- hydroxylated monoclinic ZrO2(-111), with 4.5 bridging OH per nm², surface O atom (bonded to 3 Zr, and to Hf of the adsorbate; 1.0 Å below the adsorbate-free surface's top heavy atom) beside the adsorbed product of the step O-Hf(NEtMe)3* + H2O → O-Hf(NEtMe)2(OH)* + HNEtMe (earlier: Hf(NEtMe)4 binds at O-H and loses NEtMe as HNEtMe), coverage 0.75 per nm²: r2SCAN ΔSCF on r2SCAN+rVV10 geometries (remark: its lab check passed, but had no case like this; the product may have lower forms) O 1s BE (vs. E_vac of the adsorbate-free surface, one-point calibration to experiment) 534.61 eV, O 1s core-level shift with respect to the substrate line -0.06 eV, O 1s core-level shift excluding final-state screening, relative to the same line of the substrate -0.07 eV, final-state (screening) contribution to the O 1s binding energy shift from the substrate line 0.01 eV
- TiN(111) with a full NH adlayer extending the nitrogen sublattice, reacted NH2 (turned into NH3 (with H from the slab, with no bond to the surface)), coverage 1.08 × 10¹⁴ cm⁻²: r2SCAN on r2SCAN+rVV10 geometries (remark: an idealized termination; other products may be lower) surface work function in the presence of the adsorbate 2.70 eV
- HCl(ads) on (Al,Rh)-terminated RhAl(110) with P preadsorbed at 7.9 nm⁻², simulation cell of 1.01 nm² in the surface plane: RPBE//rev-vdW-DF2 (remark: the same calculation in rev-vdW-DF2 missed its lab check on clean surfaces; the layer has a lower arrangement that the search missed; the search may have missed a lower arrangement of the layer) E_ads (negative if bound) 0.06 eV
- vacant O site near the boundary between non-crystalline Y₂O₃ and non-crystalline SiO₂, 2.7 Å into the amorphous Y₂O₃ from interface 1, site bonded to 4 Y, E_F at the VBM of amorphous Y₂O₃, vs. O₂ molecules: HSE06 (remark: one site in one model; not converged with the cell's size; not checked against measurements) ΔH_f (q = -2) 15.71 eV
- IGZO (space group P2/m, No. 10), nearest-neighbor V_{Zn}–Ga_{Zn} pair, ordered cations, spin moment of 1 μB in the +2 charge state and 0 μB in the +1 charge state: DD-r2SCAN (remark: one charge is never the lowest (negative U); such barriers missed their lab check, and real ones can be far lower) height of the crossing point above the initial-state minimum in the configuration coordinate diagram, electron capture at q = +2 0.11 eV, electron capture barrier from Marcus theory (initial charge state +2) 0.14 eV, hole capture barrier from Marcus theory (initial charge state +1) 0.00 eV
- P-4m2 GaAlAs₂ doped with 1.4×10²¹ cm⁻³ Si (6.25% of the As sites), chemically ordered alloy, periodic neutral impurities, r2SCAN lattice of the undoped host, spin-orbit coupling neglected: HSE06 on r2SCAN geometries (remark: this method missed its lab check) theoretical shift in bandgap energy from the undoped to the doped crystal (host-like band edges) -0.113 eV
- Si(111) whose top-layer Si atoms each carry one H, etch step Cl2(g) → Cl (on a further Si) + Cl (on a further Si), with the surface's Si-Si and Si-Si parted, and Si-H formed (the first reaction of Cl2 near the Si-Si back bond of (*Si)SiCl3; once the site has reacted with 2 HCl), lateral cell area of 1.15 nm²: transition-state theory on rev-vdW-DF2//r2SCAN+rVV10 (remark: r2SCAN+rVV10 missed its lab check on barriers; another bond may react more easily) log10 of the rate per empty site in s⁻¹ for gas-phase reactant at 1 Torr crossing the barrier at 25 °C -3.0, log10 of the rate per empty site in s⁻¹ for gas-phase reactant at 1 Torr crossing the barrier at 250 °C -0.3, log10 of the rate per empty site in s⁻¹ for gas-phase reactant at 1 Torr crossing the barrier at 600 °C 1.3, log10 of the first-order rate constant in s⁻¹ for reaction of the adsorbed reactant at 25 °C 2.8, log10 of the first-order rate constant in s⁻¹ for reaction of the adsorbed reactant at 250 °C 6.9, log10 of the first-order rate constant in s⁻¹ for reaction of the adsorbed reactant at 600 °C 9.1
- free-standing Hf₀.₅Zr₀.₅O₂ slab (parent phase: monoclinic P21/c, orientation: (110), cation layers: 8), alternating Hf/Zr layers, coverage of 1 HF per 38 Å² surface cell on each side: r2SCAN+rVV10 (remark: not checked against measurements) specific surface energy (mean of both faces, relative to the crystal and free HF at 0 K) 0.73 J m⁻², E_form from bulk monoclinic P21/c and free molecular HF at 0 K 217.3 meV per cation, total energy of the corresponding bulk phase relative to the bulk m-phase (P21/c) 0.4 meV per cation, adsorption energy per HF relative to the bare film (negative if favorable) -2.566 eV
- Ni at the symmetric Σ5 (210)[001] tilt GB in Mo (bcc), number of solute atoms per unit GB area = 1.13 nm⁻²: RPBE (remark: the same calculation in r2SCAN missed its lab check) E_seg at the most stable site (reference: most stable site in bulk Mo, negative = bound) -1.37 eV
- reaction AlH3(N(CH3)3)* → AlH3* + N(CH3)3* on Al-terminated RuAl(100) precovered with 3.1 (Cp) per nm², simulation cell of 1.61 nm² in the surface plane: RPBE//rev-vdW-DF2 (remark: no saddle, and the path may rise further) energy of the highest point on the proposed path relative to the gas-phase reactant 0.50 eV
- HfSiO4 (space group I41/amd), Al on Si's site next to P on Si's site, charge -1, spin 1/2, about C1 symmetry: r2SCAN on HSE06 geometries (remark: this charge is never the stable one) sum of Al atomic spin populations 0.00 electrons, sum of Hf atomic spin populations 0.05 electrons, sum of O atomic spin populations 0.47 electrons, sum of P atomic spin populations 0.48 electrons, sum of Si atomic spin populations 0.01 electrons
- HfO₂:(Mg,Ta) in the polar Pca2₁ phase, on 3.12% and 6.25% of cation sites respectively, no applied stress, one quasirandom Hf₂₉Ta₂MgO₆₄ supercell, single-domain homogeneous reversal, Pbcm-mediated, O crossing from one side of the cation planes to the other: HSE06 on r2SCAN+rVV10 geometries (remark: not checked against measurements) switching barrier E_b 193.1 meV per formula unit
- (V_O + 2H) defect near the interface of orthorhombic Hf₀.₅Zr₀.₅O₂(100) on an amorphous SiO₂ layer, in o-Hf₀.₅Zr₀.₅O₂, 3.0 Å away from interface 1: r²SCAN (remark: one site in one model; the passivant doesn't stay bonded at the defect; a nearby site is lower; a lower state of another sort isn't counted; its depth differs with its charge; the same calculation in HSE06 missed its lab check) trap level E_t(+4/+2) referenced to E_V of orthorhombic Hf₀.₅Zr₀.₅O₂ 2.02 eV
- anatase (titania), point defect Gd_{Ti}: DD-RSH-CAM (remark: a further charge may be stable; this method missed its lab check) max. stable charge state q 2 e, lowest stable charge state -1 e
- Sn in place of one Al atom 5.7 Å below the Al-terminated NiAl(100) surface: r2SCAN+rVV10 on rescaled rev-vdW-DF2 geometries (remark: the same calculation in rev-vdW-DF2 missed its lab check on pure metals; the clean slab may be magnetic) substitution energy referenced to solid α-Sn and solid Al 1.80 eV
- Al₂O₃ on InGaZn₄O₇ (both amorphous), O atom (bonded to 1 S at 1.59 Å and 2 Al at 1.83 to 2.13 Å; bonded to the added S; 1.7 Å into the amorphous Al2O3 from the interface) at an O vacancy with added S (charge +6; 0.9 Å into the amorphous Al2O3 from the interface) in a stack: HSE06 (remark: one small model of the interface; includes a wider rearrangement of the stack; an unsure alignment; atoms move off their sites; the passivant doesn't stay bonded at the defect) IAO-derived net atomic charge q(O) in the ground state -0.79 e